Simulation summary

According to vdW-DF-C09, the PtTa₂ (001) surface (space group I4/mmm, no. 139) (12.7 Å thick layer) has an average DOS within approximately ±0.2 eV of the Fermi level of 1.091 states/eV per atom.
At the PBEsol level, SrInSnH (space group P3m1) shows a volume of 24 Å3/atom.
According to r2SCAN, PtNa₂Te₂ (space group Cmc2₁, no. 36) has a volume of 27 Å3/atom.
At the PBEsol level, the (010) surface of MgBe2Se3 (space group Cc) (17.3 Å film) shows an ionization energy of 5.8 eV.
According to r²SCAN+SOC, Pb_In in In₂Sc₆O (space group Fm3̄m, no. 225) (substituted fraction x = 1/8) (remark: doubtful: it includes the strain energy of another functional's geometry) has an energy of substitution of 0.2 eV.
According to PBEsol, InAuCa (space group Pnma, no. 62) has a heat of formation of -0.7 eV per atom.
At the TM level, the (0001) surface of Rh2Pt (space group P-3m1) (13.2 Å film) shows a surface energy γ of 2.8 J m⁻².
According to r2SCAN, W₂Sb₃ (space group C2/m, no. 12) has an average DOS within approximately ±0.4 eV of the Fermi level of 0.437 states/eV per atom.
At the r²SCAN-L level, In7As5Sb2 (space group C2/m) shows an average DOS within approximately ±0.4 eV of the Fermi level of 0.512 states/eV per atom.
At the PBEsol level, V_O⁰ (4-fold site) in β-Pu₂O₃ (30-atom supercell) shows a mean outward relaxation of the nearest neighbours around the defect of 0.084 Å and a largest host-atom relaxation distance of 0.184 Å.
At the r2SCAN level, Al₆Cu₂Ir₃Co₃ (space group Pm, no. 6) (remark: doubtful) shows a heat of formation of -0.2 eV per atom.
According to GAM, the PdPt₅ (110) surface (space group P4/mmm, no. 123) (5.9 Å thick layer) has an average DOS within approximately ±0.2 eV of the Fermi level of 1.996 states/eV per atom.